DFT results

When cobaltic fluoride (Pnma, orthorhombic) (element: Co) is calculated with PBEsol+U+V, the average linear-response Hubbard U is 6.72 eV, the mean extended Hubbard parameter V for metal–ligand pairs (linear response) is 1.38 eV and the d character of the VBM (PBEsol+U+V) is 11 %.
We ran PBEsol+U+V on inverse spinel NiFe2O4 (Imma) (element: Fe) and found that its average linear-response Hubbard U is 6.12 eV, its mean extended Hubbard parameter V for metal–ligand pairs (linear response) is 1.10 eV and its d character of the VBM (PBEsol+U+V) is 14 %.
When KNiFeF6 (Pmmm, orthorhombic) (element: Fe) is calculated with PBEsol+U+V, the average linear-response Hubbard U is 5.54 eV, the mean extended Hubbard parameter V for metal–ligand pairs (linear response) is 1.36 eV and the d character of the VBM (PBEsol+U+V) is 11 %.
We ran PBEsol+U+V on triiron tetraoxide (Imma, orthorhombic) (element: Fe) and found that its average linear-response Hubbard U is 6.55 eV, its mean extended Hubbard parameter V for metal–ligand pairs (linear response) is 1.03 eV and its d character of the VBM (PBEsol+U+V) is 26 %.
When Li2Y2MoO5 (C2/c, monoclinic) (element: Mo) is calculated with PBEsol+U+V, the average linear-response Hubbard U is 4.33 eV, the mean extended Hubbard parameter V for metal–ligand pairs (linear response) is 0.70 eV and the d character of the VBM (PBEsol+U+V) is 60 %.
When Ti2N2ICl (P21/m, monoclinic) (element: Ti) is calculated with PBEsol+U+V, the average linear-response Hubbard U is 5.66 eV, the mean extended Hubbard parameter V for metal–ligand pairs (linear response) is 0.77 eV and the d character of the VBM (PBEsol+U+V) is 14 %.
When CoFe2Se4 (Pban, orthorhombic) (element: Fe) is calculated with PBEsol+U+V, the average linear-response Hubbard U is 5.62 eV, the mean extended Hubbard parameter V for metal–ligand pairs (linear response) is 0.46 eV and the d character of the VBM (PBEsol+U+V) is 8 %.
We ran PBEsol+U+V on La2CuFeO6 (P21/c, monoclinic) (element: Cu) and found that its average linear-response Hubbard U is 9.27 eV, its mean extended Hubbard parameter V for metal–ligand pairs (linear response) is 1.09 eV and its d character of the VBM (PBEsol+U+V) is 13 %.
When MnTaO3F (P41, tetragonal) (element: Mn) is calculated with PBEsol+U+V, the average linear-response Hubbard U is 6.63 eV, the mean extended Hubbard parameter V for metal–ligand pairs (linear response) is 0.95 eV and the d character of the VBM (PBEsol+U+V) is 35 %.
When Ca2Co3Fe2O10 (C2, monoclinic) (element: Fe) is calculated with PBEsol+U+V, the average linear-response Hubbard U is 6.77 eV, the mean extended Hubbard parameter V for metal–ligand pairs (linear response) is 0.95 eV and the d character of the VBM (PBEsol+U+V) is 19 %.
When scacchite (MnCl2) (R-3m) (element: Mn) is calculated with PBEsol+U+V, the average linear-response Hubbard U is 4.97 eV, the mean extended Hubbard parameter V for metal–ligand pairs (linear response) is 0.00 eV and the d character of the VBM (PBEsol+U+V) is 19 %.
When Ni4CoO4(PO4) (I-4m2) (element: Co) is calculated with PBEsol+U+V, the average linear-response Hubbard U is 6.96 eV, the mean extended Hubbard parameter V for metal–ligand pairs (linear response) is 1.31 eV and the d character of the VBM (PBEsol+U+V) is 18 %.
We ran PBEsol+U+V on Sr2CoO4 (Ama2) (element: Co) and found that its average linear-response Hubbard U is 6.80 eV, its mean extended Hubbard parameter V for metal–ligand pairs (linear response) is 1.82 eV and its d character of the VBM (PBEsol+U+V) is 10 %.
We ran PBEsol+U+V on NiMn2VO6 (P1, triclinic) (element: V) and found that its average linear-response Hubbard U is 6.50 eV, its mean extended Hubbard parameter V for metal–ligand pairs (linear response) is 1.10 eV and its d character of the VBM (PBEsol+U+V) is 37 %.
When sodium ferrite (C2, monoclinic) (element: Fe) is calculated with PBEsol+U+V, the average linear-response Hubbard U is 6.18 eV, the mean extended Hubbard parameter V for metal–ligand pairs (linear response) is 1.42 eV and the d character of the VBM (PBEsol+U+V) is 14 %.
We ran PBEsol+U+V on Ca2Mn3O8 (C2/m) (element: Mn) and found that its average linear-response Hubbard U is 7.35 eV, its mean extended Hubbard parameter V for metal–ligand pairs (linear response) is 1.19 eV and its d character of the VBM (PBEsol+U+V) is 6 %.
When Cs2CoMn2S4 (I-42d, tetragonal) (element: Mn) is calculated with PBEsol+U+V, the average linear-response Hubbard U is 5.78 eV, the mean extended Hubbard parameter V for metal–ligand pairs (linear response) is 0.32 eV and the d character of the VBM (PBEsol+U+V) is 16 %.
When CoV2O4 (I41/amd) (element: V) is calculated with PBEsol+U+V, the average linear-response Hubbard U is 5.85 eV, the mean extended Hubbard parameter V for metal–ligand pairs (linear response) is 0.98 eV and the d character of the VBM (PBEsol+U+V) is 54 %.
When CsCoO2 (Pna21, orthorhombic) (element: Co) is calculated with PBEsol+U+V, the average linear-response Hubbard U is 7.33 eV, the mean extended Hubbard parameter V for metal–ligand pairs (linear response) is 1.78 eV and the d character of the VBM (PBEsol+U+V) is 17 %.
When 2H-barium nickel trioxide (P63/mmc, hexagonal) (element: Ni) is calculated with PBEsol+U+V, the average linear-response Hubbard U is 9.61 eV, the mean extended Hubbard parameter V for metal–ligand pairs (linear response) is 1.26 eV and the d character of the VBM (PBEsol+U+V) is 1 %.
When KNiCoF6 (P2/m) (element: Co) is calculated with PBEsol+U+V, the average linear-response Hubbard U is 6.23 eV, the mean extended Hubbard parameter V for metal–ligand pairs (linear response) is 1.32 eV and the d character of the VBM (PBEsol+U+V) is 9 %.
When FeOCl2 (P1, triclinic) (element: Fe) is calculated with PBEsol+U+V, the average linear-response Hubbard U is 5.71 eV, the mean extended Hubbard parameter V for metal–ligand pairs (linear response) is 0.70 eV and the d character of the VBM (PBEsol+U+V) is 0.0 %.
We ran PBEsol+U+V on orthorhombic SrCuO2 (element: Cu) and found that its average linear-response Hubbard U is 9.63 eV, its mean extended Hubbard parameter V for metal–ligand pairs (linear response) is 1.09 eV and its d character of the VBM (PBEsol+U+V) is 13 %.
When Tl4Cu2Fe4O9 (C2, monoclinic) (element: Fe) is calculated with PBEsol+U+V, the average linear-response Hubbard U is 6.44 eV, the mean extended Hubbard parameter V for metal–ligand pairs (linear response) is 1.41 eV and the d character of the VBM (PBEsol+U+V) is 64 %.